{"formula": "MgCd2ZnS4", "sg": "Pm", "case": "neutral S vacancy (next to 3 Cd and 1 Mg), 32-atom cell, from the pure elements", "xc": "r²SCAN", "E_f [eV]": 2.64}
{"formula": "Pt₂CuAl", "sg": "P4/mmm, #123", "case": "neutral V(Pt) center, supercell size: 32 atoms, reference: pure elements", "xc": "GGA-PBE", "E_f [eV]": 1.90}
{"formula": "alpha-beryllium sulfate", "case": "neutral V(O) center, supercell size: 30 atoms, reference: pure elements", "xc": "GGA-PBE", "E_f [eV]": 3.01}
{"formula": "calcite-type gallium borate", "case": "neutral V(B) center, supercell size: 40 atoms, reference: pure elements", "xc": "r²SCAN", "E_f [eV]": 11.06}
{"formula": "Pt₃In₅Al", "sg": "P3m1, #156", "case": "neutral V(In) center (site 2 of 5), supercell size: 36 atoms, reference: pure elements", "xc": "PET-MAD-S 1.6 (machine-learned potential)", "E_f [eV]": 1.69}
{"formula": "SnSiGe₂", "sg": "Pmm2, #25", "case": "neutral Si(Ge) center (next to 2 Ge and 2 Si), supercell size: 32 atoms, reference: pure elements", "xc": "PET-OMAD-S (machine-learned potential)", "E_f [eV]": 0.06}
{"formula": "β-Ge3N4", "sg": "P63/m", "case": "neutral N vacancy (site 1 of 2), 28-atom cell, Ge-rich", "xc": "PBE+D3", "remark": "doubtful: it includes the strain energy of another functional's geometry", "E_f [eV]": 2.45}
{"formula": "RuIrCo", "sg": "P3m1", "case": "neutral Ru vacancy, 27-atom cell, from the pure elements", "xc": "LDA", "E_f [eV]": 2.19}
{"formula": "HfTaNbC₃", "sg": "P3m1, #156", "case": "neutral Ta(Hf) center, supercell size: 24 atoms, reference: pure elements", "xc": "LDA", "remark": "doubtful: it includes the strain energy of another functional's geometry", "E_f [eV]": 1.03}
{"formula": "Ti2CN", "sg": "R-3m", "case": "neutral N-on-C antisite, 32-atom cell, from the pure elements", "xc": "GGA-PBEsol", "remark": "doubtful: it includes the strain energy of another functional's geometry", "E_f [eV]": -2.59}
{"formula": "CaScPt4", "sg": "F-43m", "case": "neutral Pt-on-Sc antisite, 24-atom cell, from the pure elements", "xc": "GGA-PBEsol", "E_f [eV]": 2.62}
{"formula": "Ge₅Si₃", "sg": "P1, #1", "case": "neutral Ge(Si) center (site 2 of 3), 32-atom supercell, Si-rich conditions", "xc": "GGA-PBE", "remark": "doubtful: it includes the strain energy of another functional's geometry", "E_f [eV]": 0.00}